The etch step *Zn + *SH + HBr(g) → *Zn-Br + H2S(g) (HBr turning SH into H2S) on zinc-blende ZnS(110), with one H2S for each top Zn, a third of them split into SH and H (1.22 nm² cell) was studied in r²SCAN+rVV10 (remark: the reference surface relaxed to a lower form; the saddle covers only part of the step), where its Zn-Br distance at the transition state (a bond that the reaction forms) equals 2.77 Å, its S-H distance at the transition state (a bond that the reaction forms) equals 1.40 Å, its Br-H distance at the transition state (a bond that the reaction breaks) equals 2.14 Å, its S-Zn distance at the transition state (a bond that the reaction breaks) equals 2.41 Å and its lower bound on the transition state's imaginary frequency equals 48 cm-1.